Crystal & Space group & Case & Functional & Result \\
\hline
GaGeCO6 & P-1 & - & r2SCAN+rVV10 & theoretical minimum direct energy gap 2.07 eV \\
CaRuInGe2 & P21/m & no spin & DFT (r2SCAN) & theoretical E_gap 0.00 eV \\
triclinic Cu3VO6 & No. 2 & - & hybrid DFT (HSE06) & net magnetization 0.00 μ_B/atom \\
trigonal MgSc2GaTiN5 & No. 156 & - & hybrid DFT (HSE06) & theoretical minimum direct energy gap 2.40 eV; theoretical electronic band gap Eg with SOC included 1.71 eV \\